1. PbZrO3 (Pbam), Bi on Zr's site: HSE06 distance from the Bi atom to its nearest neighbour, O (charge +1) 2.06 Å, displacement of the Bi atom from the lattice site (charge +1) 0.07 Å, distance from the Bi atom to its nearest neighbour, O (charge -1) 2.27 Å, displacement of the Bi atom from the lattice site (charge -1) 0.06 Å, distance from the Bi atom to its nearest neighbour, O (charge -3) 2.22 Å, displacement of the Bi atom from the lattice site (charge -3) 0.55 Å